Simulation summary

1. 4H-SiC, manganese on the carbon site, polytype 4H, k site, charge state +2, 3 unpaired e⁻, off-site Mn_i-V_C-like configuration, carrier scattering excluded, N_def = 1E20/cm³, 300 K, single-mode RTA: HSE06 (partly with r2SCAN force constants) + T-matrix and Boltzmann transport (remark: the same calculation in r2SCAN missed its lab check on dopants that give free carriers; the defect's scattering is probably a little low; leaves out scattering by the defect's spin or reorientation; from a small supercell, whose images affect the defect strongly) upper cutoff frequency for 50% of the cumulative phonon thermal conductivity 2.1 THz, MFP at the 50% point of the phonon thermal conductivity accumulation function 2400 nm